Calculated properties

DFT (r2SCAN) run on (110)-oriented TiSn7O16 surface [Immm], 4 O termination above TiSn3, from the bulk band edges finished: electron affinity = 5.84 eV
hybrid DFT (HSE06) run on silicon (Si), Na_i-Au_Si (remark: at or just beyond a band edge in HSE06) finished: transition level above valence band (+2/+1) = -0.07 eV, transition level below conduction band (+2/+1) = 1.21 eV
DFT (r2SCAN) run on (311)-oriented cubic Laves phase GdRh2 surface, half a layer of Rh termination above Gd finished: moment within spheres of topmost atoms (Gd) = 7.13 μB
r2SCAN+rVV10 run on HgZn3Te4 [Pmn21], (010) surface, ending in Zn2Te2 over Te finished: tensile surface stress averaged over directions = 0.2 N/m
DFT (r2SCAN) run on Tl2Cu(SeO4)2·6H2O [P21/c] finished: nearest neighbours (H–O) = 0.98 Å, nearest neighbours (Se–O) = 1.64 Å, nearest neighbours (Cu–O) = 1.95 Å, nearest neighbours (Tl–O) = 2.86 Å
r2SCAN+rVV10 with HSE06 band edges run on BiCuO2 [P21/m], interstitial H, in the growth that favours it most finished: formation energy with Fermi level in mid gap = 0.62 eV
r2SCAN+U run on (010)-oriented SrCaCoF7 surface [Pnma], F termination above F and SrCaCoF3, from the bulk band edges finished: electron affinity = 6.08 eV
hybrid DFT (HSE06) run on (11-20)-oriented GaRuF6 surface [R-3], 2 F termination above F, from the bulk band edges finished: ionization energy = 8.63 eV
DFT (r2SCAN) run on (0001)-oriented C40 niobium disilicide surface [P6222], NbSi2 termination above NbSi2 finished: work function = 4.03 eV; vs experiment: NbSi2 (P6222): work function 4.2 eV
DFT (r2SCAN) run on VCo2Ni [R-3m], (10-11) surface, ending in half a plane of Ni over 2 Co finished: surface energy = 2.76 J/m2
r2SCAN+U run on (20-1)-oriented Ba2VO(PO4)2 surface [C2/c], half a layer of Ba2O2 termination above OP, 2 O, VO, 2 O, OP, Ba2O2 and OP finished: filled surface states above valence top = 0.22 eV, tensile surface stress averaged over directions = -0.2 N/m
r2SCAN+rVV10 run on (10-1)-oriented HgAs2 surface [C2/m], Hg termination above As finished: work function = 4.63 eV
r2SCAN+rVV10 with HSE06 band edges run on WMoS4 [Cmm2], interstitial Mo, in the growth that favours it most finished: formation energy with Fermi level in mid gap = 3.73 eV
DFT (r2SCAN) run on (10-11)-oriented Hf5Ge3 surface [P63/mcm], Ge termination above Hf finished: work function = 3.71 eV
DFT (r2SCAN) run on (001)-oriented Y3Pt surface [Pnma], Pt termination above Y finished: surface energy = 1.20 J/m2
hybrid DFT (HSE06) run on zinc-blende ZnS, Sb_S finished: zero phonon line (electron capture at charge 0) = 1.86 eV, relaxation energy (electron capture at charge 0) = 0.48 eV, mean phonon energy (electron capture at charge 0) = 29 meV, lower bound on the Huang Rhys factor (electron capture at charge 0) = 16.5, classical barrier to nonradiative capture (electron capture at charge 0) = 0.99 eV, emission peak if radiative (electron capture at charge 0) = 1.38 eV